DFT-r2SCAN run on VPdAu in I4mm, (100)-oriented surface, 11.0 Å film finished: electron work function = 4.48 eV
DFT-r2SCAN run on CaAs in P-62m, (10-10)-oriented surface, 11.3 Å film finished: electron work function = 3.21 eV
HISS run on Pt3Ni, (100) film, about 8 Å thick (remark: doubtful) finished: electron work function = 5.25 eV
r²SCAN+rVV10 run on Zr2NiP2 in P63/mmc, (11-20)-oriented surface, 5.6 Å film finished: electron work function = 4.08 eV
MS-B86bl run on AgSbSe in Pnma, (010) surface, 10.7 Å film finished: electron work function = 4.72 eV
WC run on SnPtGe in F-43m, (110)-oriented surface, 6.6 Å film finished: electron work function = 4.53 eV
r²SCAN+rVV10 run on Fe5Ir in P4/mmm, (101)-oriented surface, 10.7 Å film finished: electron work function = 4.19 eV
DFT-PBEsol run on IrPTe in Pmn21, (010)-oriented surface, 4.9 Å film (remark: doubtful) finished: electron work function = 4.84 eV
r²SCAN+SOC run on CuSn2 in Fm-3m, (110)-oriented surface, 11.3 Å film finished: electron work function = 4.38 eV
r²SCAN+rVV10+SOC run on IrGaAl4 in I41/amd, (010)-oriented surface, 8.4 Å film finished: electron work function = 4.58 eV
DFT-r2SCAN run on Ta5Rh4Pt in P4/mmm, (101) surface, 8.4 Å film finished: electron work function = 4.12 eV
WC run on RuIr in P-3m1, (10-10) surface, 7.0 Å film finished: electron work function = 5.25 eV
rMS-RPBEl run on Pt3Ag5 in P4/mmm, (110)-oriented surface, 9.9 Å film finished: electron work function = 4.56 eV
DFT-PBEsol run on Co2PtAl3, (110) film, about 8 Å thick (on the ordered crystal's own axes), with Ga for the outermost Al finished: electron work function = 4.99 eV
DFT-HSE06 run on Ti3Ta2C4 in C2/m, (001)-oriented surface, 19.6 Å film finished: electron work function = 3.78 eV
DFT-PBEsol run on CaRuO3 (calcium ruthenium trioxide) in Pnma, (001)-oriented surface, 10.6 Å film (remark: doubtful) finished: electron work function = 4.43 eV